{"formula": "GaMnCu₂Te₄", "sg": "I4̄", "xc": "DFT-r2SCAN", "remark": "doubtful: it includes the strain energy of another functional's geometry", "formation energy [eV/atom]": -0.32}
{"formula": "SnCSi", "sg": "Cm", "xc": "DFT-PBEsol", "formation energy [eV/atom]": 0.51}
{"formula": "ordered GaTe₀.₃₇₅Se₀.₃₇₅S₀.₂₅", "sg": "P3m1", "xc": "MACE-MPA-0 (machine-learned potential)", "remark": "doubtful: it includes the strain energy of another functional's geometry", "formation energy [eV/atom]": -0.49}
{"formula": "Mo₂VLu", "sg": "P2/m", "xc": "DFT-PBE", "formation energy [eV/atom]": 0.28}
{"formula": "CsCdAs3O6", "sg": "R3", "xc": "r²SCAN+D3(BJ)", "remark": "doubtful: it includes the strain energy of another functional's geometry", "formation energy [eV/atom]": -1.35}
{"formula": "HfBaO₂Cl₂", "sg": "P4mm", "xc": "DFT-PBEsol", "formation energy [eV/atom]": -2.70}
{"formula": "Cd₂Ge₂P₃Cl₃", "sg": "C2/m", "xc": "PBE+D3(BJ)", "formation energy [eV/atom]": -0.30}
{"formula": "SnNi₂Au", "sg": "Amm2", "xc": "DFT-PBE", "formation energy [eV/atom]": -0.04}
{"formula": "Al₄YInN₆", "sg": "P3m1", "xc": "DFT-PBE", "remark": "doubtful: it includes the strain energy of another functional's geometry", "formation energy [eV/atom]": -0.96}
{"formula": "Cu₆Au", "sg": "R3̄m", "xc": "RPBE", "formation energy [eV/atom]": 0.06}
{"formula": "NiDy₂BaS₅", "sg": "I4/mcm", "xc": "DFT-PBE", "formation energy [eV/atom]": -1.93}
{"formula": "PbSi5N8", "sg": "F-43m", "xc": "DFT-PBEsol", "formation energy [eV/atom]": -0.72}